monoclinic hafnium oxide, complex formed by O-site S and Hf-site Ti (S_O–Ti_Hf), charge -2, spin 1, on the O site with 3 Hf at a mean 2.08 Å, about C1 symmetry, nucleus: O with 2 Hf at 1.99 to 2.03 Å and 1 Ti at 2.19 Å, 2.19 Å from the atom with the most spin / DFT-HSE06 / ¹⁷O HFC principal value Aii (lowest in magnitude) 0.99 MHz / ¹⁷O HFC principal value Aii (second largest in magnitude) 2.29 MHz / principal component of A(¹⁷O) with the largest absolute value 2.96 MHz / A_iso^core(¹⁷O) 0.00 MHz